Calculated properties

Compound  Case  Method  Remark  Result
a-InGaZnO₄ (low density, 4.75 g/cc)  Zn atom (bonded to 4 O; 3.67 Å from the defect) at an O vacancy (charge +2; the missing O was bonded to 1 In and 1 Ga; nearest metals In at 2.4 Å, Ga at 2.5 Å, In at 3.0 Å, Ga at 3.3 Å and Zn at 3.3 Å)  r²SCAN  not checked against measurements; a learned potential made the glass; includes a lasting rearrangement of the glass; without the cell's charged background, about 0.2 eV higher per unit of positive charge; with the core hole its sign may differ  initial-state Zn 1s core-level shift (CLS) from the mean Zn binding energy in the defect-free film -0.09 eV; change in the atom's initial-state Zn 1s binding energy on introducing the defect -0.13 eV
polar Pca2₁ phase of ZrO₂ with 3.12 cat.% Ba and compensating vacancies on 1.56% of O sites  clamped to the polar phase's (111) plane at -2% biaxial strain, in its own lowest orientation, one quasi-random Zr31BaO63 cell  r2SCAN+rVV10  not checked against measurements  total energy relative to the ferroelectric orthorhombic (Pca2_1) film 0.0 meV per formula unit
the Σ19 (532)[-111] symmetric tilt grain boundary in bcc W  -  r²SCAN  this method missed its lab check  γ_GB 2.298 J m⁻²; ΔV/A 0.25 Å
hexagonal wurtzite ZnO(0001) surface hydroxylated with 5.6 bridge-bonded OH per nm²  reaction O-H* + MoO2Cl2 → O-MoO2Cl* + HCl (first ligand exchange), 1.08 nm² cell  transition-state theory on ωB97M-V//r2SCAN+rVV10  r2SCAN+rVV10 missed its lab check on barriers; a higher saddle may lie on the way; a more strongly bound state lies off this path; other bonds change too; the polar slab has an unscreened field; the products lie above the transition state  log10 k (s⁻¹) for barrier crossing from the adsorbed state, 100 °C -5.6; log10 k (s⁻¹) for barrier crossing from the adsorbed state, 200 °C -1.5; log10 k (s⁻¹) for barrier crossing from the adsorbed state, 300 °C 1.1; log10 k (s⁻¹) for barrier crossing from the adsorbed state, 400 °C 3.0
B_i in amorphous Ti₄₂C₁₇N₄₁  relaxed from the largest voids, mean over sites  r²SCAN  a learned potential made the glass  Bader charge of B at the saddle point of the lowest-barrier hop 1.64 e; Bader volume of B at the saddle point of the lowest-barrier hop 4.6 Å3; local magnetic moment of B at the transition state of the lowest-barrier jump 0.0 Bohr magnetons; distance from B to its nearest atom at the easiest hop's saddle 1.38 Å
Ir(CH₂CHCH₂)(CO)₃ + AlH₃ → IrH(CO)₃ + AlH₂(CH₂CHCH₂) (gas-phase ligand exchange)  -  CCSD(T)//ωB97X-D3(BJ)  not checked against measurements  enthalpy change of the reaction at 298 K 6.0 kJ/mol
pseudomorphic Nb film on Ti(0001)  -  PBEsol  the same calculation in r2SCAN+rVV10 missed its lab check on wetting; the program warned about an electronic state; the slab's magnetism may be an artefact  first-layer binding energy per atom with respect to isolated gas-phase atoms (positive if bound) 7.47 eV
(1̄11)-oriented monoclinic HfO₂ after surface hydroxylation (2.3 × 10¹⁴ terminal and 2.3 × 10¹⁴ bridging OH groups/cm²)  surface O atom (bonded to H and Hf, and to Al of the adsorbate; donating an H bond to O; level with the adsorbate-free surface's top heavy atom) beside intact adsorbed AlMe2Cl, coverage 0.76 per nm²  r2SCAN on r2SCAN+rVV10 geometries  -  Bader atomic charge q(O) in the electronic ground state -1.48 e; final-state Bader charge of O, including the core-hole charge -1.06 e